{"compound": "ScPtAu", "space_group": "I4mm, #107", "system": "titanium-for-scandium substitution (Ti_{Sc}), doped with 20% titanium", "method": "WC", "density of states within about 0.4 eV of the Fermi level [states/eV per atom]": 0.470}
{"compound": "full-Heusler HfNi2Sn", "space_group": "Fm-3m", "system": "Ti substituting for Hf, 1 in 8", "method": "r2SCAN+SOC", "density of states within about 0.4 eV of the Fermi level [states/eV per atom]": 0.505}
{"compound": "Ca3GaO", "space_group": "Pm-3m", "system": "Hg substituting for Ga, 1 in 7", "method": "r2SCAN+SOC", "density of states within about 0.4 eV of the Fermi level [states/eV per atom]": 0.503}
{"compound": "MgScIr4Ga2", "space_group": "P4/mmm", "system": "neutral Mg vacancy, 32-atom cell", "method": "PBEsol", "density of states within about 0.4 eV of the Fermi level [states/eV per atom]": 0.340}
{"compound": "BaZn₂Bi₂", "space_group": "P-3m1, #164", "system": "cadmium-for-zinc substitution (Cd_{Zn}), sublattice concentration 1/12", "method": "HSE06", "density of states within about 0.4 eV of the Fermi level [states/eV per atom]": 0.052}
{"compound": "CaIn2", "space_group": "P63/mmc", "system": "Ag substituting for In, 4.17% Ag", "method": "LDA", "density of states within about 0.4 eV of the Fermi level [states/eV per atom]": 0.237}
{"compound": "HfZn₃Ga₃", "space_group": "R-3m, #166", "system": "lead-for-gallium substitution (Pb_{Ga}), sublattice concentration 1/12", "method": "r2SCAN+SOC", "density of states within about 0.4 eV of the Fermi level [states/eV per atom]": 0.241}
{"compound": "NbPd₂", "space_group": "Immm, #71", "system": "tungsten-for-niobium substitution (W_{Nb}), doped with 11.1% tungsten", "method": "PBEsol", "density of states within about 0.4 eV of the Fermi level [states/eV per atom]": 0.614}
{"compound": "hexagonal Ni₃In", "system": "tin-for-nickel substitution (Sn_{Ni}), sublattice concentration 1/18", "method": "LDA", "density of states within about 0.4 eV of the Fermi level [states/eV per atom]": 0.994, "largest spin moment on one atom [μB]": 0.000}
{"compound": "Pd₃In₇", "space_group": "Im-3m, #229", "system": "sodium-for-indium substitution (Na_{In}) (7-fold site), sublattice concentration 1/28", "method": "HSE06", "remark": "doubtful", "density of states within about 0.4 eV of the Fermi level [states/eV per atom]": 0.218}
{"compound": "TiCo₆Al", "space_group": "P4/mmm, #123", "system": "neutral cobalt-site vacancy (V_{Co}) (next to 4 Al and 8 Co), 32-atom host supercell", "method": "r2SCAN", "remark": "doubtful", "density of states within about 0.4 eV of the Fermi level [states/eV per atom]": 0.696, "spin polarisation near the Fermi level [%]": -59.33, "net spin moment of the cell [μB]": 27.57, "largest spin moment on one atom [μB]": 1.540}
{"compound": "HfOsAs", "space_group": "P31m, #157", "method": "AM05", "density of states within about 0.4 eV of the Fermi level [states/eV per atom]": 0.454}